DFT results

Formula, Space group, Case, Functional, Workfunction [eV]
Sc3Rh5B2(201) surface, P4/mbm, -, DFT-r2SCAN, 3.74
TiMnFeCo, F-43m, (210) surface, DFT-r2SCAN, 3.98
Ru2RhGe3, P212121, (001) surface, DFT-r2SCAN, 4.57
SrIr3GaAl2(001) surface, P4/nmm, -, r2SCAN+rVV10, 2.89
FeCoGe2, P21, (10-1) surface, DFT-r2SCAN, 4.74
YCuAs2, P4/nmm, (102) surface, r2SCAN+rVV10, 4.03
Rh4Pd2Pt(0001) surface, R-3m, -, DFT-PBEsol, 5.14
Fe2Co3(105) surface, I4/mmm, -, DFT-r2SCAN, 4.88
Cu2TaS4(001) surface, I-42m, -, r2SCAN+D4, 6.05
Li6Zn2P(10-13) surface, P-3m1, -, DFT-r2SCAN, 2.77
Sc5ZrN4(10-13) surface, P-3m1, -, r2SCAN+rVV10, 3.00
Tc2Si(102) surface, I4/mmm, -, DFT-r2SCAN, 4.79
Ti8O15(10-2) surface, C2/m, -, DFT-r2SCAN, 4.28
Ni3PdSi4, P21/m, "(012) surface, no spin", DFT-r2SCAN, 4.78
CoRhZnTe, P-4m2, (001) surface, DFT-r2SCAN, 4.42
FeRuP(10-10) surface, P-62m, -, DFT-r2SCAN, 4.68
Ra4Pt2Se, R-3m, (0001) surface, r2SCAN+rVV10, 2.78
Ni10Al7Bi, I4/mmm, "(001) surface, no spin", DFT-r2SCAN, 4.29
Th2Ni2Bi(111) surface, P4/mbm, no spin, DFT-r2SCAN, 3.38
Ca2Pd2Ge(010) surface, Cmce, -, r2SCAN+rVV10, 2.25
Ba3IrC(104) surface, Pmmm, -, DFT-r2SCAN, 2.19
Y3C2(0001) surface, P-3m1, -, r2SCAN+rVV10, 3.67
HfNb2C3(010) surface, Immm, -, DFT-r2SCAN, 3.44
Ag3Cu4O8(100) surface, P-1, -, DFT-r2SCAN, 6.40